Simulation summary

Compound & Symmetry & System & Method & Vacuum work function [eV] \\
\hline
NbNi6Al & P4/mmm & (111) surface plane, spin polarization neglected & r²SCAN & 4.65 \\
YOsIr & Imma & (211) surface & r²SCAN & 3.98 \\
Nb2B3 & Cmcm & (170) surface plane & r²SCAN & 4.43 \\
TaMnSb & F-43m & (110) surface & r²SCAN & 4.40 \\